[r2SCAN] K3AgO (space group #221): shear modulus = 12 GPa, Young's modulus = 30 GPa
[r2SCAN, from the optical spectrum] Sr2LaO3 (space group P-3m1): plasma energy of the free electrons = 2.28 eV
[isotropic Eliashberg theory in r2SCAN] vasilite (Pd16S7): superconducting temperature by isotropic Eliashberg theory in r2SCAN = 1.5 K; vs measured: superconducting temperature 1.63 K (cubic, nominal Pd2.2S)
[r2SCAN] Zn2Be3Si5N10 (space group #24): volume = 9.1 Å³/atom
[Boltzmann equation in r2SCAN+rVV10] BSF (space group #186), temperature: 300, grain: 20: mean lattice thermal conductivity at 300 K by the Boltzmann equation in r2SCAN = 17.11 W/(m K), lattice thermal conductivity in its worst direction at 300 K by the Boltzmann equation in r2SCAN = 1.26 W/(m K), ratio of the best direction's lattice thermal conductivity to the worst's at 300 K by the Boltzmann equation in r2SCAN = 19.84, mean width of the phonons, as a share of their frequency, at 300 K by the Boltzmann equation in r2SCAN = 1.28 %, share of the lattice thermal conductivity that is tunnelling between modes at 300 K by the Boltzmann equation in r2SCAN = 0.37 %, mean lattice thermal conductivity in r2SCAN with dispersion forces at 300 K in grains of 20 nm = 6.8 W/(m K)
[r2SCAN] CuAlS2 (space group #26): density = 3.49 g/cm³, energy above competing phases = 13 meV/atom; vs measured: CuAlS2 (chalcopyrite, I-42d): density 3.47 g/cm³
[r2SCAN] Ba3Ca5Mg2NiPt (space group #44): density = 3.66 g/cm³, energy above competing phases = 77 meV/atom, cohesive energy = 2.72 eV/atom, states at Fermi level = 0.79 per eV per atom
[PBEsol] CsKPdC2 (space group P41212): shear modulus = 14 GPa, Young's modulus = 36 GPa
[r2SCAN+rVV10] Ga2Se3 (space group #12), temperature: 300: lattice thermal conductivity in its best direction at 300 K by the Boltzmann equation in r2SCAN = 3.72 W/(m K), mean lattice thermal conductivity with one isotope of each element at 300 K by the Boltzmann equation in r2SCAN = 2.62 W/(m K), share of the heat-carrying phonons' scattering that is by four-phonon collisions at 300 K by the Boltzmann equation in r2SCAN = 10.5 %, free path beyond which half of the heat is carried at 300 K by the Boltzmann equation in r2SCAN = 38.3 nm, lattice thermal conductivity along a at 300 K by the Boltzmann equation in r2SCAN = 3.71 W/(m K), lattice thermal conductivity along b at 300 K by the Boltzmann equation in r2SCAN = 3.31 W/(m K); vs measured: Ga2Se3 (sphalerite, F-43m): thermal conductivity 0.51 W/(m K) (300 K, lattice part)
[r2SCAN] (100) Th3P4-type Th3As4 surface (remark: may be polar): surface energy = 1.14 J/m2
[r2SCAN] (111) Ti3W surface (space group #225): surface energy = 2.24 J/m2
[r2SCAN, for the best-conducting or the mean polarisation] CaSc3O3N (space group #221): energy of the lowest plasmon for the best-conducting or the mean polarisation = 2.64 eV
[Meep, on r2SCAN with the gap of HSE06] Hf2TiRhIr2BiSb2 (space group #119): wire-grid extinction ratio at 365 nm = 57.8 dB, wire-grid transmittance at 365 nm = 58 %
[r2SCAN] SrNiAl3 (space group #107): energy of formation = -0.34 eV/atom
[r2SCAN] PaFe4P12 (space group #204): calculated least direct gap = 0.18 eV
[r2SCAN] Bi2MgO6 (space group P42/mnm), (213) surface: ionization energy = 6.31 eV
[Boltzmann equation in the hybrid HSE06] ZnMnS2 (space group #33): share of the lattice thermal conductivity that is tunnelling between modes at 300 K by the Boltzmann equation in HSE06 = 1.06 %, mean width of the phonons, as a share of their frequency, at 300 K by the Boltzmann equation in HSE06 = 1.81 %
[r2SCAN] (11-22) LaGeSbO6 surface (space group #149): surface energy = 1.16 J/m2
[r2SCAN] NaAlSi3As2 (space group #160): energy of formation = -0.29 eV/atom
[r2SCAN] ordered Zr0.5Ti0.5O2 (space group #4): electronic permittivity by r2SCAN = 5.91
[Boltzmann equation in PET-MAD, on a structure that the potential relaxed and DFT didn't] PdGeSe (space group Pca21), temperature: 300, grain: 50: share of the lattice thermal conductivity that is tunnelling between modes at 300 K by the Boltzmann equation in a learned potential = 0.82 %, share of the heat-carrying phonons' scattering that is by four-phonon collisions at 300 K by the Boltzmann equation in a learned potential = 3.7 %, free path beyond which half of the heat is carried at 300 K by the Boltzmann equation in a learned potential = 60.6 nm, lattice thermal conductivity along a at 300 K by the Boltzmann equation in a learned potential = 11.96 W/(m K), lattice thermal conductivity along b at 300 K by the Boltzmann equation in a learned potential = 9.90 W/(m K), lattice thermal conductivity along c at 300 K by the Boltzmann equation in a learned potential = 13.20 W/(m K)
[r2SCAN] B2 HfPt (space group Pm-3m): least plasma energy over polarisations = 6.97 eV, ratio of the second-greatest to the greatest of the three principal plasma energies = 1, share of sunlight that a flat surface absorbs = 31 %, transmittance of daylight through a film 10 nm thick = 46 %, plasmonic quality −ε1/ε2 at 633 nm = 1.18, reflectance at 633 nm = 71 %
[r2SCAN] (112) Ba2AgF8 surface (space group #71): surface energy = 0.30 J/m2
[PBEsol] Mg2CuAl3 (space group #194): density = 3.17 g/cm³, energy above competing phases = 25 meV/atom, states at Fermi level = 0.35 per eV per atom
[PBEsol] (210) Li2MoO4 surface (space group #227) (remark: perhaps lowered by a distortion): surface energy = 0.50 J/m2
[r2SCAN] Ca2MgAs2 (space group #36), carriers: electrons, per-atom: 0.05: superconducting temperature with 0.05 electrons per atom in r2SCAN = 0.0 K, superconducting temperature by anisotropic theory with 0.05 electrons per atom in r2SCAN = 0.0 K, electron-phonon coupling λ with 0.05 electrons per atom in r2SCAN = 0.24, logarithmic mean energy of the phonons that couple with 0.05 electrons per atom in r2SCAN = 15.9 meV
[r2SCAN] Pb2DyTaO6 (space group P21/c): bulk modulus = 110 GPa
[r2SCAN] RbTe2O6 (space group R-3m): net moment = 0.00 μB/atom
[r2SCAN] CdInPS (space group #31): bulk modulus = 63 GPa
[r2SCAN] Pb4Sn2TaAsO13 (space group #7): lattice thermal conductivity in its best direction at 300 K by the Boltzmann equation in r2SCAN = 1.26 W/(m K)
[r2SCAN] TaNb2O6 (space group #136): shear modulus = 106 GPa, Young's modulus = 277 GPa
[r2SCAN+rVV10] Cu2CdGeTeSe3 (space group #8): lattice thermal conductivity along a at 300 K by the Boltzmann equation in r2SCAN = 3.87 W/(m K), lattice thermal conductivity along b at 300 K by the Boltzmann equation in r2SCAN = 4.03 W/(m K), lattice thermal conductivity along c at 300 K by the Boltzmann equation in r2SCAN = 3.55 W/(m K), free path beyond which half of the heat is carried at 300 K by the Boltzmann equation in r2SCAN = 122.3 nm, mean lattice thermal conductivity with one isotope of each element at 300 K by the Boltzmann equation in r2SCAN = 3.77 W/(m K), share of the heat-carrying phonons' scattering that is by four-phonon collisions at 300 K by the Boltzmann equation in r2SCAN = 15.2 %